Within HSE06, HfMg6S8 (space group Fm-3m) is found to have a computed least direct gap of 3.40 eV, a density of 3.41 g/cm³ and an energy above competing phases of 11 meV/atom.

Within r2SCAN, Al6Ca3LiO12 (space group P63mc) is found to have a net magnetic moment of 0.00 μB/atom.

Within r2SCAN+rVV10, Be2ZnHgTe4 (space group Pmm2) is found to have a net magnetic moment of 0.00 μB/atom.

Within G0W0@r2SCAN, before the exciton, AlGa2P3 (space group P63mc) is found to have a computed band gap by G0W0, before the exciton of 2.66 eV.

The (100) surface of LiCr(TeO3)2 (space group I-42d) was studied in r2SCAN+U, where its ionization energy equals 5.40 eV.

Within DD-r2SCANH, LiKC2 (space group Pnma) is found to have a computed band gap of 6.88 eV.

Be5Te4S (space group Cc) was studied in an optimally tuned hybrid with spin-orbit coupling, where its computed band gap equals 3.30 eV.

KNaLiP7 (space group P212121) (temperature: 300) was studied in r2SCAN, where its lattice thermal conductivity along c at 300 K by the Boltzmann equation in r2SCAN equals 0.49 W/(m K).

Within r2SCAN, for the best-conducting or the mean polarisation, Ca2LuSe2S (space group P-3m1) is found to have a photon energy at which transitions between bands give an ε2 of 1 for the best-conducting or the mean polarisation of 0.63 eV and an energy of the lowest plasmon for the best-conducting or the mean polarisation of 1.80 eV.

Sc2Ba4NaB8O18Cl3 (space group P42nm) was studied in r2SCAN, where its least principal strain coefficient in a field along the polar axis equals -3.2 pC/N, its largest coupling of a shear thickness vibration equals 4.5 %, its largest transverse coefficient e31,f of a clamped film equals 0.39 C/m² and its largest harvesting figure e31,f²/ε equals 1.8 GPa.

Within r2SCAN, α-SrCN2 is found to have a density of 3.18 g/cm³, an energy above competing phases of -416 meV/atom and a cohesive energy of 5.73 eV/atom.

PtIrRa6 (space group R3) was studied in r2SCAN, where its net magnetic moment equals 0.00 μB/atom.

Al2Si2O7 (space group Fdd2) was studied in r2SCAN, where its formation energy equals -3.11 eV/atom. When Al2Si2O7 (metakaolinite) is measured, the formation enthalpy is -792.7 kcal/mol, or -3.125 eV/atom (298 K).

Al4Ba4Ge3Si (space group Pmm2) was studied in r2SCAN+rVV10, where its volume equals 27.6 Å³/atom.

PdK2S2 (space group Immm) was studied in PBEsol, where its bulk modulus equals 37 GPa.

Mg4Ag3 (space group I4/mmm) was studied in r2SCAN, where its width of the hyperbolic range of photon energy equals 0.00 eV, its chroma C* equals 4, its lightness L* equals 92, its redness a* equals -3, its yellowness b* equals 3 and its least plasma energy over polarisations equals 7.67 eV.